Crystal	Symmetry	Theory	Volume [Å³/atom]
InSiSe3	No. 162	vdW-DF-cx	25